crystal & space group & system & theory & density of states within about 0.4 eV of the Fermi energy [states/eV per atom] \\
\hline
Ga2Al2N3P & R3m & neutral N-on-P antisite, 32-atom cell & HSEsol & 0.027 \\